Computed values

[rev-vdW-DF2] the reaction Ru(chd)(CO)3* → Ru(cyclo[CH2CHCHCHCHCH])(CO)3* + H* on Al-terminated RuAl(100), chd: 1,3-cyclohexadiene (remark: this method missed its lab check; the barrier may be too low, as DFT didn't follow the whole path): energy of the transition state relative to the gas-phase reactant = -0.54 eV
[harmonic transition-state theory on RPBE//rev-vdW-DF2] the reaction BH2Br* → BHBr* + H* on Mo(110): log10 of the forward rate constant in s⁻¹ (200 °C) = 8.9, log10 of the forward rate constant in s⁻¹ (300 °C) = 9.7, log10 of the forward rate constant in s⁻¹ (400 °C) = 10.3, log10 of the backward rate constant in s⁻¹ (300 °C, per site at unit coverages) = 8.1, log10 of the reaction probability per collision from the gas (300 °C) = 0.0
[HISS] interstitial H near the interface of monoclinic HfO2(001) on amorphous SiO2, 1.5 Å into the amorphous SiO2 from interface 1, bonded to 1 O at charge +1, bonded to 1 Hf + 1 Si at charge -1 (remark: one site in one model; a metastable level in HSE06; the H stays a proton, with its electrons on the stack's own atoms; the same calculation in HSE06 missed its lab check): transition level above valence band of monoclinic HfO2 (+1/0) = 5.94 eV, transition level above valence band of monoclinic HfO2 (0/-1) = 3.38 eV
[RPBE ΔSCF on r2SCAN+rVV10 geometries] bare Al(111) slab, Hf atom (bonded to 4 Cl, and to 3 Al of the surface) of intact adsorbed HfCl4, areal coverage of 0.91 per square nanometer (remark: its lab check passed, but had no case like this; its calibration, in a metal, may not carry over; less sure for a transition metal in a compound): core-level Hf 4f7/2 binding energy (from the Fermi level, calibrated to one measured line) = 15.77 eV
[PBEsol] SrTiO3 (Pm-3m), cubic perovskite structure, in tension along [100], other stresses relaxed (remark: in r2SCAN the structure is unstable, or nearly so, even before it's strained): true tensile stress (at 15% tensile strain) = 22.4 GPa, true tensile stress (at 17.5% tensile strain) = 23.4 GPa, true tensile stress (at 20% tensile strain) = 24.0 GPa, true tensile stress (at 22.5% tensile strain) = 24.2 GPa, true tensile stress (at 25% tensile strain) = 24.1 GPa, true tensile stress (at 27.5% tensile strain) = 23.9 GPa
[LAK on r2SCAN geometries] amorphous InGaZnO_x (In/Ga/Zn molar ratio 4/1/1), O atom (bonded to 4 In; 2.44 Å from the defect) at an O vacancy holding two H (charge 0; as two H on metals; the missing O was bonded to 3 In and 1 Ga; nearest metals In at 2.2 Å, In at 2.2 Å, In at 2.2 Å, Ga at 2.3 Å and In at 3.1 Å) (remark: such values missed their lab check; a learned potential made the glass): quadrupole coupling C_Q of ¹⁷O = 2.14 MHz
[RPBE] cubic iridium (No. 225), jump of one solute Hf atom into a neighboring Ir vacancy, d = 2.72 Å, Δ(x, y, z) = (0, 0.5, 0.5) in fractional coordinates (remark: not checked against measurements): energy barrier = 1.42 eV
[DD-r2SCAN] monoclinic HfO2 (P21/c), P on Hf's site, net spin 1 μB at charge 0 and 0 μB at charge -1 (remark: one charge is never the lowest (negative U); the host also self-traps holes; such barriers missed their lab check, and real ones can be far lower): classical capture barrier from the configuration-coordinate curves (hole capture at charge -1) = 0.98 eV, Marcus capture barrier (hole capture at charge -1) = 0.60 eV